Crystal & Space group & System & Method & Remark & Result & measured \\
\hline
ordered BiSbSe0.5Te2.5 & Pm, no. 6 & nanosheet, thickness 1 layer & r2SCAN+D3(BJ) & - & enthalpy of formation -0.2 eV/atom & - \\
(001)-oriented LiI surface & Fm-3m, no. 225 & film 8.9 angstroms in thickness & HSE06@PBE & - & theoretical direct gap Eg,dir 5.278 eV & bulk LiI (NaCl structure, Fm-3m): band gap = 6.1 eV \\
Hf2CrCN2 & I4mm, no. 107 & - & PBEsol & - & electronic density of states near the Fermi level (within about 0.4 eV) 0.274 states/eV per atom; spin polarisation in the vicinity of the Fermi level 6.80 %; largest atomic spin magnetic moment 2.532 μB & - \\
ordered In0.2Al0.8Sb & Cm, no. 8 & Si dopant on a Sb site (site 2 of 5), 1/15 substitution & PBEsol & doubtful & substitution energy 1.0 eV & - \\
(001)-oriented B20 NiSi surface & P213, no. 198 & film 6.8 angstroms in thickness & PBE & - & average distance from each atom to its closest neighbor 2.325 Å; slab thickness between the outermost nuclei 5.355 Å; minimum distance between any two atoms 2.293 Å & - \\
tetragonal InTe & I4/mcm & Al substituting for In (4-fold site), 6.25% Al & r2SCAN & - & lattice parameter along the a axis 8.608 Å; lattice constant c 7.161 Å; mean dopant-site bond length (CN = 4) 2.660 Å; relative change in mean atomic volume -0.535 % & - \\
(001)-oriented pyrite-type PdAs2 surface & - & film 6.1 angstroms in thickness & PBE & - & surface energy per unit area 0.7 J m-2 & - \\
hafnon (HfSiO4) & - & (110)-oriented surface, film 4.7 angstroms in thickness & PBEsol & - & EA 3.8 eV & - \\
ZrSSe & C2/m, no. 12 & nanosheet, thickness 1 layer & HSE06@PBE & - & theoretical direct gap Eg,dir 1.626 eV & - \\
(11-20)-oriented rhombohedral perovskite BiAlO3 surface & - & film 10.7 angstroms in thickness & PBE0 & - & theoretical direct gap Eg,dir 4.090 eV & - \\
HfPtBi & I4mm, no. 107 & - & PBE & - & elastic constant C13 59.08 GPa; elastic constant C33 98.95 GPa; elastic constant C44 22.25 GPa; Poisson's ratio (Hill) 0.339; speed of sound (longitudinal, polycrystalline) 2.966 km s⁻¹; shear sound speed (polycrystalline) 1.466 km s⁻¹ & - \\
ordered AlP0.5Sb0.5 & R3m, no. 160 & - & PBE & - & enthalpy of formation -0.3 eV/atom & - \\
(001)-oriented baddeleyite-type HfO2 surface & - & film 5.3 angstroms in thickness & MACE-MPA-0 (machine-learned potential) & - & surface energy per unit area 1.0 J m-2 & - \\
ZrCuSi2 & P4/nmm, no. 129 & ε_biaxial = -1%, strain plane (001) in the ordered-cell basis & PBE & - & lattice parameter along the a axis 3.673 Å; lattice constant c 9.170 Å & - \\
Hg2MgSTe2 & Imm2 & (100) surface, 4.5 Å film & PBEsol & - & surface energy per unit area 0.2 J m-2 & - \\
ordered CaAs0.5P2.5 & Cm, no. 8 & - & LDA & doubtful: it includes the strain energy of another functional's geometry & enthalpy of mixing ΔH_mix from the C2/m end members CaAs3 and CaP3 22.48 meV/atom & - \\